[r2SCAN+U] Li2Mn2OF6 in P-1 (remark: the magnetic order is undecided): maximum local magnetic moment = 3.32 μB, spontaneous magnetization = 0.79 T, energy change from FM to the most stable non-FM ordering = 0.0 meV per magnetic atom
[Boltzmann equation in PET-MAD, on a structure that the potential relaxed and DFT didn't] AcTaO4 in #36, temperature: 300: isotropic average of the lattice thermal conductivity κ_l at 300 K from MLP-based BTE calculations = 2.31 W/m·K, largest eigenvalue of the κ_l tensor at 300 K (MLIP + BTE) = 3.88 W/m·K, min. principal κ_L (300 K, BTE, MLIP) = 1.08 W/m·K, highest-to-lowest directional ratio of lattice thermal conductivity κ_l at 300 K obtained by solving the BTE with a machine learning potential (MLP) = 3.58, isotopically pure mean κ_L at 300 K (MLIP, BTE) = 2.31 W/m·K, MLIP-BTE average phonon linewidth normalized by frequency at 300 K = 4.33 %
[DFT-r2SCAN] Zn2SiO4 (zinc orthosilicate) in #227: magnetic moment per atom = 0.00 μB per atom
[r2SCAN, harmonic] Ti3N5 in P4/nmm: minimum optical phonon frequency at q = 0 (r2SCAN, imaginary given as negative) = 42 cm⁻¹, highest Γ-point phonon frequency without LO-TO splitting (r2SCAN) = 2114 cm⁻¹, minimum r2SCAN phonon frequency at cell-doubling zone-boundary points (negative if imaginary) = 24 cm⁻¹, wavenumber of the largest imaginary mode at the r²SCAN level (written as negative, 0 if absent) = 0 cm⁻¹, maximum phonon frequency (r2SCAN) = 2114 cm⁻¹, r²SCAN mean phonon frequency = 433 cm⁻¹
[DFT-HSE06] MoO3 (molybdic anhydride) in #26: birefringence at 193 nm from the HSE06 band structure = 0.620, real part of the complex refractive index at 193 nm from HSE06 bands = 1.75
[r2SCAN+rVV10] HfTi3O8 in Cm, (010) surface: γ_surf = 0.96 J m⁻²
[DFT-r2SCAN] Sn6ON7 in #160: average volume per atom = 13.6 Å^3/atom
[r2SCAN+rVV10] Pt4Hf3S14 in #148: bulk modulus = 43 GPa
[HSE06, on the structure from r2SCAN] NdGd3Ge4O14 in #166: ion-clamped dielectric constant = 4.08
[HSE06 with independent particles, at long wavelengths] BaNd2MnSeS4 in #140, wavelength: 193: zero-frequency refractive index n(0) from HSE06 bands in the IPA = 2.50, HSE06 independent-particle birefringence in the long-wavelength limit = 0.038
[DFT-r2SCAN] Sc3ZrN4 in Pm-3m, spin-orbit: if heavy: ρ_ph(300 K) along the best-conducting direction (r2SCAN, SOC-corrected where applicable) = 11.74 μΩ cm, maximum-to-minimum directional resistivity ratio from r2SCAN with any spin-orbit coupling correction = 1.00, phonon-limited resistivity at 77 K from the Ziman formula (r2SCAN, including any spin-orbit correction) = 0.45 μΩ cm, temperature coefficient of the phonon-limited resistivity at 300 K (r2SCAN, with any spin-orbit correction) = 0.523 % per K, τ_Drude (300 K, r2SCAN, SOC-corrected where applicable) = 16.9 fs, plasma frequency ω_p (r²SCAN, with any spin-orbit correction) = 4.96 eV
[r2SCAN+rVV10] LiGa6Si in #166, (01-15)-oriented surface: γ_surf = 1.09 J m⁻²
[r2SCAN+U] BeCrP2O7 in P21 (remark: the crystal is unstable): energy released on reaction with ice = 1.69 eV per molecule
[DFT-r2SCAN] Na7CN2 in #12: signed spin polarisation of the current (majority +, minority −) = 0.00 %, largest plasma energy ħω_p along any direction = 4.76 eV, resistivity × mean free path (ρλ) = 27.2 10⁻¹⁶ Ω m², (ρλ)_min (best transport axis) = 18.2 10⁻¹⁶ Ω m², Fermi velocity (RMS average) = 7.93 10⁵ m/s, plasma energy along the a direction = 4.76 eV
[Meep, on r2SCAN] Ir2GeTe in #26: dense-line contrast of the mask = 93.8 %, mask ΔBF between two pitches = 5.9 nm
[DFT-r2SCAN] Pr2ZnGe4 in #62: width of the hyperbolic energy window = 0.00 eV, C*_ab = 3, lightness index L* = 79, a* = 1, color coordinate b* = 3, lowest principal plasma energy = 2.21 eV
[DFT-r2SCAN] perovskite lanthanum tungsten nitride: density = 9.34 g/cm^3, energy relative to the most stable decomposition products = -93 meV atom⁻¹, energy of cohesion = 6.47 eV/atom
[DFT-r2SCAN] CoZnInGa in #102, (212)-oriented surface, spin polarisation off: γ_surf = 1.19 J m⁻²
[DFT-HSE06] Au3PS4 in #121: magnetic moment per atom = 0.00 μB per atom
[DFT-HSE06] AgScSeS in R3m: theoretical E_g^dir = 2.65 eV
[DFT-r2SCAN] Ba3Hf2O7 in #139: ion-clamped dielectric constant = 4.16, min ω_opt(Γ) = 64 cm⁻¹, frequency of the highest optical mode at the Γ point (LO–TO splitting included) = 685 cm⁻¹, mean polar phonon frequency = 149 cm⁻¹
[DFT-r2SCAN] Zn8(NH2)8ClF7 in #1: formation energy per atom = -0.98 eV/atom
[DFT-r2SCAN] Na2CN2 (sodium carbodiimide) in #166: density = 1.84 g/cm^3, energy of cohesion = 4.42 eV/atom
[DFT-r2SCAN] Y2Al2C3 in #166: average volume per atom = 13.9 Å^3/atom